Computed values

LaThRu₂ (space group Pm3̄m); r2SCAN+rVV10; magnetization M: 0.00 μB per atom